| compound | space group | system | theory | result |
|---|---|---|---|---|
| NbCoCu4 | F-43m | +3% biaxial strain parallel to (001) | HSE06 | energy relative to the unstrained structure 20.17 meV/atom; half-trace of the in-plane stress tensor (compression negative) 8.251 GPa |
| ordered Sc0.5Ga0.5N | Cm | - | GGA-PBEsol | calculated direct band gap 0.754 eV |